DFT results

rev-vdW-DF2//r2SCAN+rVV10 gives the etch step (*O)4Si + HF(g) + H2O(g) → (*O)3SiF + *OH + H2O(g) (HF breaking the Si-O back bond, with H2O as the proton's relay) on bare α-quartz SiO2(0001), closed by siloxane bridges (1.44 nm² supercell) (remark: not checked against measurements) a pre-reaction coadsorption energy of the two molecules (negative values indicate binding) of -0.75 eV and a reaction energy ΔE at the most favourable site found (isolated reactants to isolated products) of -1.07 eV.
RPBE//r2SCAN+rVV10 predicts that the etch step (*N)2(*NH)SiH + HF(g) + H2O(g) → (*N)2(*NH)SiF + H2(g) + H2O(g) (HF replacing H, with H2O as the proton's relay) on β-Si3N4(0001) with 6.0 NH2 and 6.0 NH per nm² (1.50 nm² cell) (remark: not checked against measurements) has a pre-reaction coadsorption energy of the two molecules (negative values indicate binding) of -0.58 eV, a ΔE_rxn with reactants and products at infinite separation of -1.32 eV, a reaction energy ΔE_r (free reactants to adsorbed products, desorption excluded) of -1.42 eV and a combined desorption energy of the two volatile products of 0.10 eV.